Simulation summary

With LDA, we obtain for YScInN₃ [#156] (under +3.6% shear between [112̄0] and [0001]) (remark: doubtful) a hole mass (harmonic mean over directions) of 0.498 m_e.
With PBEsol, we obtain for ScInN2 [R-3m] (+1.6% uniaxial strain along [0001], other dimensions held) a hole mass (harmonic mean over directions) of 0.409 m_e, an energy relative to the unstrained cell of 3.190 meV/atom and a uniaxial stress, positive in tension of 5.619 GPa.
Calculations on CsCl-type CsBr [Pm-3m] with optB88-vdW (remark: doubtful) yield a hole mass (harmonic mean over directions) of 1.261 m_e.
With PBEsol, we obtain for beta-Mg₂P₂O₇ [#12] (biaxially strained by -0.8% in the (001) plane) (remark: doubtful) a hole mass (harmonic mean over directions) of 2.181 m_e.
Calculations on Y₂Al₃BN₆ [#156] with PBEsol yield a hole mass (harmonic mean over directions) of 0.889 m_e.
With PBE, we obtain for Li2GaAlO4 [C2/m] (remark: doubtful) a hole mass (harmonic mean over directions) of 1.171 m_e.
With PBEsol+D3(BJ), we obtain for a sheet of InGaSSe a hole mass (harmonic mean over directions) of 0.273 m_e.
Calculations on rutile SnO2 [P42/mnm] (+2% uniaxial strain along [100]) with mBJ yield a hole mass (harmonic mean over directions) of 1.815 m_e.
With PBEsol, we obtain for Zn₃SSe₂ [#44] a hole mass (harmonic mean over directions) of 0.259 m_e.
Calculations on hexagonal diamond Si (biaxially strained by -0.5% in the (101̄0) plane) with SCC-DFTB (tight binding) yield a hole mass (harmonic mean over directions) of 0.215 m_e, an energy relative to the unstrained cell of 0.681 meV/atom and a mean in-plane stress, positive in tension of -1.078 GPa. Experiment gives unstrained Si (Fd-3m) a hole mass of 0.54 m_e.
With PBE, we obtain for Sn₂BiTaO₆ [#148] a hole mass (harmonic mean over directions) of 0.564 m_e, a shear modulus (Hill average) of 35.78 GPa, a Young's modulus (Hill average) of 92.28 GPa, an elastic constant C11 of 135.0 GPa and an elastic constant C12 of 86.00 GPa.
Calculations on a sheet of W3MoS7Te with GFN1-xTB (tight binding) yield a hole mass (harmonic mean over directions) of 1.461 m_e.